DFT results

Task: estimate the r²SCAN result for chalcopyrite CuAlS2.
Answer: modulus of elasticity in shear 39 GPa and elastic modulus 101 GPa

Task: estimate the r²SCAN result for Hf2InC MAX phase.
Answer: volume 17.6 Å^3/atom

Task: estimate the HSE06 result for CuNbO3F [P-1].
Answer: calculated Eg 3.72 eV

Q: What does r²SCAN give for a (111) slab of FeCo5Ga2 [P4/mmm]?
A: The surface energy γ is 2.34 J m⁻².

Q: What does r²SCAN give for a (132) slab of Sc6Au5Cd [Cmmm]?
A: The surface energy γ is 1.21 J m⁻².

Task: estimate the HSE06 result for ordered AuI1.5Cl0.5 [P-1].
Answer: calculated smallest direct gap 0.91 eV

Task: estimate the r²SCAN result for Cd2ZnS3 [Imm2].
Answer: incompressibility 66 GPa

Q: What does r²SCAN+rVV10 give for SnI2Br2 [C2/c]?
A: The volume is 40.3 Å^3/atom.

Task: estimate the diffusion Monte Carlo on cohesion (with LDA's fixed nodes) result for Sr3Zr2O7 [I4/mmm].
Answer: E_coh (DMC) 6.50 eV per atom

Q: What does r²SCAN give for Ag6SiF12 [R-3] (remark: the magnetic order is undecided)?
A: The magnetic moment is 0.11 μB per atom.

Q: What does PBEsol give for V2RuPt [Cmmm]?
A: The modulus of elasticity in shear is 127 GPa and the elastic modulus is 330 GPa.

Task: estimate the r²SCAN+DMFT at 600 K with a fixed double counting, paramagnetic result for Y3Ni2Ga7 [Cmmm].
Answer: charge gap of the paramagnetic DMFT solution 0.0 eV, DMFT mass enhancement 1/Z 1.07, linear specific-heat coefficient γ (DMFT, per f.u.) 13.2 mJ/(mol K²), largest instantaneous local magnetic moment along one axis from DMFT 1.00 Bohr magnetons and maximum persistent local magnetic moment along one axis in the paramagnetic state (DMFT) 0.04 Bohr magnetons

Task: estimate the r²SCAN result for Ni3Pd7 [C2/m].
Answer: crystal density 11.00 g/cm3 and atomisation energy per atom 4.25 eV per atom

Q: What does r²SCAN give for a (310) slab of Fe8Pt [I4/mmm]?
A: The workfunction is 4.08 eV.

Task: estimate the the RPA on formation and cohesion (on r²SCAN's orbitals) result for Mn3Pd5 [Cmmm] (remark: from α-Mn).
Answer: compound formation energy from RPA total energies -0.529 eV per atom

Q: What does HSE06 give for Cd2OS [I-42d]?
A: The volume is 20.3 Å^3/atom.